Calculations on the reaction Al(CH3)3* → Al(CH3)2* + CH3* on Al-terminated γ-TiAl(110) precovered with 3.7 CH3CH(CH3)O per nm² (A = 1.37 nm²) with RPBE//rev-vdW-DF2 (remark: an adsorbed state may be short-lived; it may split as it lands; the layer rearranges into a higher form than its reference, and a lower one may exist; the search may have missed a lower arrangement of the layer; the barrier may be far too high, as the top wasn't joined to the reactant; no saddle, as the path falls straight to the products; the reactant is unbound in this method, so this means little) yield a barrier along the proposed path, relative to the adsorbed reactant of 1.77 eV.